Within DFT (r2SCAN), a Zn atom (bonded to 4 O; 2.52 Å from the defect) at an O vacancy (charge +2; the missing O was bonded to 2 In and 2 Zn; nearest metals Zn at 2.3 Å, In at 2.4 Å, Zn at 2.5 Å, In at 2.6 Å and Zn at 3.0 Å) in amorphous mixed oxide of indium, gallium and zinc in the atomic proportions 5:1:6 (remark: not checked against measurements; a learned potential made the glass; without the cell's charged background, about 0.2 eV higher per unit of positive charge; with the core hole its sign may differ) is found to have a ΔE_B(Zn 1s, initial state) with respect to the pristine-film Zn average of 0.42 eV and a ΔE_B(Zn 1s, initial state) with respect to the same site in the defect-free cell of 0.43 eV.
MoO2Cl* → MoOCl* + O* on Mo(321) was studied in harmonic transition-state theory on optB88-vdW//rev-vdW-DF2 (remark: the same calculation in rev-vdW-DF2 missed its lab check on barriers), where its log10 k_fwd (s⁻¹) at 200 °C equals 7.8, its log10 k_fwd (s⁻¹) at 300 °C equals 8.6, its log10 k_fwd (s⁻¹) at 400 °C equals 9.2 and its log10 k_b (s⁻¹ per site, unit coverages) at 300 °C equals 5.1.
A Si atom (in SiH; bonded to H, and to 3 Ru of the surface) of reacted SiH4 (split into SiH (on Ru) and 3 × H (on Ru)) on clean Ru(0001) surface (surface coverage 0.99 nm⁻²) was studied in RPBE ΔSCF on r²SCAN+rVV10 geometries (remark: its lab check passed, but had no case like this; other products may be lower), where its BE(Si 2p3/2) relative to the Fermi edge with single-line experimental calibration equals 99.24 eV.
Within r²SCAN-D4//ωB97X-D3(BJ), gaseous C6F5 (name: pentafluorophenyl radical) (remark: not checked against measurements) is found to have an ionization energy without geometry relaxation of 9.69 eV, a vertical EA of 2.61 eV and a vertical photodetachment energy of the anion of 3.31 eV.